{"compound": "Pb2FeTaO6", "space_group": "I4/m", "system": "(100) surface, 5.6 Å film", "method": "rMS-RPBEl", "remark": "not the ground state", "magnetization M [Bohr magnetons per atom]": 0.50}
{"compound": "FeNbSe2", "space_group": "P2_1/c", "method": "rVV10", "magnetization M [Bohr magnetons per atom]": 0.45}
{"compound": "Ni6Fe5Ge", "system": "slab cut parallel to the (001) plane, roughly 10 angstroms thick, using the ordered phase's crystallographic axes, outermost iron atoms replaced by chromium", "method": "r²SCAN", "magnetization M [Bohr magnetons per atom]": 1.67}
{"compound": "ZnCoMn2(110) surface", "space_group": "P4mm", "system": "6.0-Å-thick slab", "method": "HSE06", "magnetization M [Bohr magnetons per atom]": 2.33}
{"compound": "Ni3Co(10-10) surface", "space_group": "R-3m", "system": "5.6-Å-thick slab", "method": "r²SCAN", "magnetization M [Bohr magnetons per atom]": 1.08}
{"compound": "In4RhSc5(101) surface", "space_group": "P4/mmm", "system": "12.5-Å-thick slab", "method": "LDA", "remark": "doubtful", "magnetization M [Bohr magnetons per atom]": 0.01}
{"compound": "VZnInF6(11-20) surface", "space_group": "P312", "system": "8.0-Å-thick slab", "method": "r²SCAN", "magnetization M [Bohr magnetons per atom]": 0.22}
{"compound": "Fe2Ge", "system": "slab cut parallel to the (110) plane, about 11 Å thick, with manganese in place of the outermost iron", "method": "HISS", "magnetization M [Bohr magnetons per atom]": 2.18}
{"compound": "Fe2Al", "space_group": "I41/amd", "system": "(001) surface, 11.2 Å film", "method": "LDA", "magnetization M [Bohr magnetons per atom]": 1.35}
{"compound": "Co3FeSc4", "system": "slab cut parallel to the (100) plane, t_film ≈ 9 Å, surface ∥ parent {110}_cubic, outermost Co → Ni", "method": "r²SCAN", "magnetization M [Bohr magnetons per atom]": 0.17}
{"compound": "O'3-NiNaO2", "space_group": "C2/m", "method": "r²SCAN", "magnetization M [Bohr magnetons per atom]": 0.25}
{"compound": "Ni2Co3Fe(11-20) surface", "space_group": "P3m1", "system": "7.4-Å-thick slab", "method": "PBEsol", "magnetization M [Bohr magnetons per atom]": 1.50}
{"compound": "Ag3Pd2Ni3", "space_group": "C2", "method": "r²SCAN", "magnetization M [Bohr magnetons per atom]": 0.29}
{"compound": "Mn4VFeAl2", "space_group": "P4/mmm", "method": "r²SCAN", "remark": "doubtful", "magnetization M [Bohr magnetons per atom]": 1.48}
{"compound": "Co3Cu4Ni", "space_group": "Pm", "method": "HSE06", "magnetization M [Bohr magnetons per atom]": 0.83}
{"compound": "Co6Ta2B(111) surface", "space_group": "Fm-3m", "system": "4.2-Å-thick slab", "method": "r²SCAN", "magnetization M [Bohr magnetons per atom]": 0.48}
{"compound": "K2NiF4", "space_group": "I4/mmm", "method": "PBEsol", "remark": "not the ground state", "magnetization M [Bohr magnetons per atom]": 0.29}
{"compound": "Ni2Co3Ir", "space_group": "P3m1", "method": "PBEsol", "magnetization M [Bohr magnetons per atom]": 1.11}
{"compound": "Al4GaCo5(101) surface", "space_group": "P4/mmm", "system": "11.1-Å-thick slab", "method": "PBEsol", "magnetization M [Bohr magnetons per atom]": 0.16}
{"compound": "ZrMnGe", "space_group": "Pnma", "system": "(010) surface, 7.4 Å film", "method": "PBEsol", "magnetization M [Bohr magnetons per atom]": 0.70}
{"compound": "Fe10Si", "space_group": "C2/m", "system": "(100) surface, 14.9 Å film", "method": "PBEsol", "magnetization M [Bohr magnetons per atom]": 2.02}
{"compound": "Ni5Ge(100) surface", "space_group": "Cmmm", "system": "3.5-Å-thick slab", "method": "r²SCAN", "magnetization M [Bohr magnetons per atom]": 0.43}
{"compound": "CoPt5", "space_group": "P4/mmm", "system": "(110) surface, 7.7 Å film", "method": "r²SCAN", "magnetization M [Bohr magnetons per atom]": 0.55}
{"compound": "Cr2TiO6", "space_group": "P-31m", "method": "EV93", "magnetization M [Bohr magnetons per atom]": 0.44}
{"compound": "TiFe2Al5", "space_group": "I4/mmm", "system": "(100) surface, 7.8 Å film", "method": "HSE06", "magnetization M [Bohr magnetons per atom]": 0.72}
{"compound": "BiNi2SbO8", "space_group": "Imm2", "method": "rMS-RPBEl", "magnetization M [Bohr magnetons per atom]": 0.17}
{"compound": "paramontroseite VO2", "method": "r2SCAN+rVV10", "magnetization M [Bohr magnetons per atom]": 0.33}
{"compound": "PrIrGe", "space_group": "Pnma", "method": "PBEsol", "magnetization M [Bohr magnetons per atom]": 0.69}
{"compound": "Ba2Mn3As2O2", "space_group": "I4/mmm", "system": "(100) surface, 7.8 Å film", "method": "TM", "remark": "not the ground state", "magnetization M [Bohr magnetons per atom]": 1.04}
{"compound": "Ga2Co4Mn2C", "system": "slab cut parallel to the (101) plane, roughly 8 angstroms thick, using the ordered phase's crystallographic axes, outermost cobalt atoms replaced by iron", "method": "r²SCAN", "magnetization M [Bohr magnetons per atom]": 1.51}
{"compound": "NaFeGe2O6", "space_group": "C2/c", "system": "(110) surface, 13.1 Å film", "method": "PBEsol", "remark": "not the ground state", "magnetization M [Bohr magnetons per atom]": 0.50}
{"compound": "Mn3B2", "space_group": "P4/mbm", "system": "(101) surface, 5.1 Å film", "method": "AM05", "magnetization M [Bohr magnetons per atom]": 0.82}